PBE+D3(BJ) gives Ga4P2AsSb [No. 111] a bulk modulus B0 of 66 GPa.
LAK predicts that V2RuFe [P4/mmm] (+1.6% biaxial strain in the (100) plane, other dimensions held) (remark: doubtful) has a net magnetization of 0.14 μ_B/atom.